With WC, we obtain for HfZr5VSb2 (Amm2) a density of states within about 0.4 eV of the Fermi level of 0.846 states/eV per atom. Calculations on TiNbGe<sub>2</sub>Si<sub>2</sub> (C2, #5) with rev-vdW-DF2 (remark: doubtful: it includes the strain energy of another functional's geometry) yield a formation energy of -0.45 eV per atom. With rMS-RPBEl, we obtain for As<sub>8</sub>Te<sub>3</sub> (C2/m, #12) (remark: doubtful: the average over energy may be far from the value at the Fermi level itself, and can even change the other way) a density of states within about 0.4 eV of the Fermi level of 0.206 states/eV per atom. With v2-sregTM, we obtain for HfAgGe<sub>2</sub>(1 0 1) surface (P4/nmm, #129) (10.7 Å film) a computed band gap of 0.00 eV. Calculations on BaSbAs(11-20) surface (P3m1, #156) (12.0 Å film) with HSE yield a work function of 3.23 eV. With r2SCAN+SOC, we obtain for MgLaAgSi<sub>2</sub> (I-4m2, #119) a density of states within about 0.4 eV of the Fermi level of 0.365 states/eV per atom. Calculations on La<sub>2</sub>Pd<sub>3</sub>InSn<sub>4</sub> (P-4m2, #115) with HSE yield a density of states within about 0.4 eV of the Fermi level of 0.323 states/eV per atom. Calculations on CdPd<sub>8</sub>Te<sub>6</sub> (P1, #1) (far pair) with r2SCAN+SOC yield a density of states within about 0.4 eV of the Fermi level of 0.476 states/eV per atom. In the lab, Mg2Ga5 (I4/mmm) shows a = 8.62, c = 7.11 Å (Ga5Mg2 type). With r²SCAN, we obtain for Mg2Ga5 (I4/mmm) a lattice constant a of 8.575 Å and a lattice constant c of 7.059 Å. Calculations on neutral V<sub>Hf</sub> (site 1 of 4) in Hf<sub>4</sub>ZrSSe<sub>9</sub> (P3m1, #156) (45-atom cell) with r2SCAN+D3(BJ) yield a mean outward shift of the defect site's first shell of neighbours of -0.124 Å and a largest shift of a host atom of 0.147 Å. With r²SCAN, we obtain for neutral V<sub>Cu</sub> in PtCuTe<sub>4</sub> (P2/m, #10) (48-atom cell, from the pure elements) a formation energy of 0.67 eV. Calculations on Nb<sub>3</sub>B<sub>4</sub> (C2/m, #12) with r2SCAN+SOC yield a density of states within about 0.4 eV of the Fermi level of 0.287 states/eV per atom.